Al substituting for Ni in PtPdNi2Si2 (space group P4mm) (1 in 8) was studied in PBEsol, where its near-Fermi-level density of states (DOS, window half-width ≈ 0.4 eV) equals 0.358 states/eV per atom.